Computed values

## FeC4O4 (space group Ibam), -2% uniaxial strain along [100]
r2SCAN+rVV10 results
longest O–X distance (X = first-shell neighbor): 1.152 Å
strain averaged over the two transverse directions: 0.303 %

## nitrous oxide (N2O) (space group Pnma), at a pressure of 6 GPa
HSE06+D3 results
longest O–X distance (X = first-shell neighbor): 1.184 Å
dilatation ΔV/V: -27.81 %

## C8H8O2Te2 (space group P-1), at 1.5 GPa
r2SCAN+D3(BJ) results
longest O–X distance (X = first-shell neighbor): 1.248 Å
dilatation ΔV/V: -9.976 %

## Sr2TeSeV4O16 (space group C2/m), +1.5% uniaxial strain along [100]
r2SCAN meta-GGA results
longest O–X distance (X = first-shell neighbor): 1.764 Å
strain averaged over the two transverse directions: -0.170 %

## strontium peroxide (SrO2) (space group Pnma), +0.8% (001) biaxial strain
DFT (PBEsol) results
longest O–X distance (X = first-shell neighbor): 1.487 Å
strain perpendicular to the (001) plane: -1.198 %

## brannerite-type zinc metavanadate, -3% (010) biaxial strain
r2SCAN meta-GGA results
longest O–X distance (X = first-shell neighbor): 1.859 Å
strain perpendicular to the (010) plane: 2.172 %

## C4H6N4O3Se2 (space group P-1), -0.8% (100) biaxial strain
r2SCAN+D3(BJ) results
longest O–X distance (X = first-shell neighbor): 1.614 Å

## Mn2CaO5 (space group Pmmn), uniaxially strained by +3% along [001]
r2SCAN meta-GGA results
longest O–X distance (X = first-shell neighbor): 1.924 Å
strain averaged over the two transverse directions: -0.534 %

## In3Ca7O2 (space group Cmmm), at a pressure of 1 GPa
r2SCAN meta-GGA results
longest O–X distance (X = first-shell neighbor): 2.454 Å
dilatation ΔV/V: -1.886 %

## C5H7N11O6 (space group P-1), at a pressure of 2 GPa
r2SCAN+D3(BJ) results
longest O–X distance (X = first-shell neighbor): 1.260 Å
dilatation ΔV/V: -8.889 %

## Zn3MgO4 (space group Pm), uniaxially strained by +1.5% along [001]
DFT (PBEsol) results
longest O–X distance (X = first-shell neighbor): 1.994 Å
strain averaged over the two transverse directions: -0.546 %

## C8H8N18O8 (space group P-1)
HSE06+D3 results
longest O–X distance (X = first-shell neighbor): 1.226 Å